Fe2Co5Ni in I4/mmm, -3% uniaxial strain along [001] by HSE06 → calculated bandgap energy 0.00 eV
Al8 Nb1 in I4/mmm by r2SCAN → cell volume per atom 16.1 Å³/atom
Br3 Cl1 Cs2 Ge1 in Immm, -1% biaxial strain in the (001) plane by SCAN → reciprocal of the direction-averaged inverse hole effective mass 0.188 m0
CdMnS2 in Cm, -0.5% biaxial strain in the (100) plane by PBEsol (remark: doubtful) → reciprocal of the direction-averaged inverse hole effective mass 0.850 m0